| crystal | symmetry | case | method | remark | result |
|---|---|---|---|---|---|
| Pb3Zn3S2Te4 | P4mm | - | DFT (PBEsol) | - | E_f -0.2 eV/atom |
| TaNbFe4 | P-3m1 | - | MACE-MPA-0 (machine-learned potential) | - | bulk modulus K 166 GPa |
| MnPd11 | Immm | +1.6% biaxial strain in the (001) plane | DFT (PBEsol) | not the ground state | V/N 15 Å^3/atom |
| Ni2Co7 | Immm | (100) plane strained biaxially by +1% | DFT (PBEsol) | - | magnetization M 1.4 μ_B/atom |
| F | I4/m | at 8 GPa | rev-vdW-DF2 | - | calculated bandgap 2.1 eV |
| BeHgCuS3 | Imm2 | - | DFT (r2SCAN) | - | lattice parameter a 3.607 Å; lattice constant b 3.647 Å; lattice constant c 17.05 Å; mass per unit volume 5.469 g/cm^3; average nearest-neighbor distance ⟨dNN⟩ 2.243 Å |
| LaScO2Se | Cmcm | ε_[100] = +2.4%, uniaxial | hybrid DFT (HSE06) | - | V/N 18 Å^3/atom |
| cotunnite HfO2 | Pnma | (001) plane strained biaxially by +1.5% | DFT (PBEsol) | - | direction-averaged hole mass mh (harmonic mean) 1.045 m₀; E(ε) − E(0) 5.690 meV per atom; mean in-plane stress σ∥ (positive = tensile) 6.366 GPa |